First-principles data

According to r2SCAN with semicore states, an O atom (bonded to 2 In and 2 Zn at 1.90 to 2.28 Å) (the higher in coupling of 2 such) in amorphous InGaZnO4 (cooled at 270 K/ps) (defect-free, quenched sample 6) (remark: such values missed their lab check; a learned potential made the glass) has a ¹⁷O QCC (C_Q) of 1.32 MHz.

At the r2SCAN meta-GGA level, an O atom (bonded to 4 In; to 3 In without the defect; 2.56 Å from the defect) at interstitial H (charge -1; as H on metal; nearest metals In at 1.9 Å, In at 2.0 Å, In at 2.8 Å, In at 2.8 Å and In at 3.1 Å) in amorphous In2O3 (remark: such values missed their lab check; a learned potential made the glass; usually not the lowest form at this charge; includes a lasting rearrangement of the glass) shows a ¹⁷O QCC (C_Q) of 3.75 MHz and an electric field gradient asymmetry parameter of 0.11.

At the LAK on r2SCAN geometries level, an O atom (bonded to 1 In and 3 Zn; 3.81 Å from the defect) at interstitial H (charge -1; as a hydroxyl; nearest metals Zn at 2.3 Å, Zn at 2.3 Å, Zn at 2.5 Å, In at 2.6 Å and Ga at 2.7 Å) in amorphous In-Ga-Zn-O (In:Ga:Zn = 5:1:6) (remark: such values missed their lab check; a learned potential made the glass; it may ionize in a larger cell; metals trap two of the electrons, and in HSE06 such forms are almost never as stable as charge +1; includes a lasting rearrangement of the glass) shows a ¹⁷O QCC (C_Q) of 1.40 MHz.

At the r2SCAN with semicore states level, an O atom (bonded to 3 In and 1 Zn at 1.94 to 2.25 Å) in a-InZnO (In:Zn = 1:1) (pristine, quenched model 4) (remark: such values missed their lab check; a learned potential made the glass) shows a ¹⁷O QCC (C_Q) of 1.90 MHz.

At the r2SCAN meta-GGA level, an O atom (bonded to 2 In and 1 Zn; 2.70 Å from the defect) at interstitial H (charge -1; as H on metal; nearest metals Zn at 1.7 Å, In at 1.8 Å, In at 2.7 Å, Zn at 3.3 Å and In at 3.4 Å) in amorphous In-Ga-Zn-O (In:Ga:Zn = 1:3:6) (remark: such values missed their lab check; a learned potential made the glass; usually not the lowest form at this charge) shows a ¹⁷O QCC (C_Q) of 3.78 MHz and an electric field gradient asymmetry parameter of 0.89.

At the LAK on r2SCAN geometries level, an O atom (bonded to 2 In and 2 Zn; 3.47 Å from the defect) at an O vacancy holding one H (charge +1; as H on metal; the missing O was bonded to 1 In and 3 Zn; nearest metals Zn at 1.7 Å, In at 2.1 Å, Zn at 2.2 Å, Zn at 2.5 Å and Zn at 3.1 Å) in a-InZnO (In:Zn = 1:3) (remark: such values missed their lab check; a learned potential made the glass) shows a ¹⁷O QCC (C_Q) of -1.86 MHz.

At the LAK on r2SCAN geometries level, an O atom (bonded to 1 In, 1 Ga and 2 Zn at 1.85 to 2.15 Å) in amorphous In-Ga-Zn-O (In:Ga:Zn = 1:3:2) (pristine, quenched model 2) (remark: such values missed their lab check; a learned potential made the glass) shows a ¹⁷O QCC (C_Q) of 1.70 MHz.

At the r2SCAN meta-GGA level, an O atom (bonded to 1 Ga and 3 Zn; 2.79 Å from the defect) at interstitial H (charge -1; as H on metal; nearest metals Zn at 1.6 Å, Zn at 1.8 Å, Ga at 2.8 Å, Ga at 2.9 Å and Ga at 3.1 Å) in a-GaZnO (Ga:Zn = 1:2) (remark: such values missed their lab check; a learned potential made the glass; usually not the lowest form at this charge) shows a ¹⁷O QCC (C_Q) of 2.21 MHz and an electric field gradient asymmetry parameter of 0.45.

According to LAK on r2SCAN geometries, an O atom (bonded to 4 In; 3.92 Å from the defect) at an O vacancy holding one H (charge -1; as H on metal; the missing O was bonded to 3 In; nearest metals In at 2.1 Å, In at 2.2 Å, In at 2.4 Å, Ga at 2.9 Å and In at 3.5 Å) in amorphous In-Ga-Zn-O (In:Ga:Zn = 10:1:1) (remark: such values missed their lab check; a learned potential made the glass; it may ionize in a larger cell; metals trap two of the electrons, and in HSE06 such forms are almost never as stable as charge +1; includes a lasting rearrangement of the glass) has a ¹⁷O QCC (C_Q) of 1.72 MHz.

According to HSE06 on r2SCAN geometries, an O atom (bonded to 2 In and 1 Ga; 2.95 Å from the defect) at an O vacancy (charge +2; the missing O was bonded to 3 In and 1 Ga; nearest metals Ga at 2.1 Å, In at 2.5 Å, In at 2.5 Å, In at 2.7 Å and In at 3.3 Å) in amorphous In-Ga-Zn-O (In:Ga:Zn = 3:1:1) (remark: such values missed their lab check; a learned potential made the glass) has a ¹⁷O QCC (C_Q) of 7.00 MHz.

According to r2SCAN meta-GGA, an O atom (bonded to 1 In and 2 Ga; 3.13 Å from the defect) at an O vacancy (charge +2; the missing O was bonded to 2 In and 1 Ga; nearest metals In at 2.5 Å, In at 2.6 Å, Ga at 2.9 Å, Ga at 3.1 Å and In at 3.5 Å) in a-InGaO (In:Ga = 3:1) (remark: such values missed their lab check; a learned potential made the glass) has a ¹⁷O QCC (C_Q) of 5.07 MHz and an electric field gradient asymmetry parameter of 0.35.

At the LAK on r2SCAN geometries level, an O atom (bonded to 4 Zn; 3.21 Å from the defect) at an O vacancy holding one H (charge -1; as H on metal; the missing O was bonded to 4 Zn; nearest metals Zn at 1.8 Å, Zn at 1.8 Å, Zn at 2.2 Å, Zn at 2.7 Å and Zn at 3.3 Å) in a-GaZnO (Ga:Zn = 1:5) (remark: such values missed their lab check; a learned potential made the glass; metals trap two of the electrons, and in HSE06 such forms are almost never as stable as charge +1) shows a ¹⁷O QCC (C_Q) of -1.89 MHz.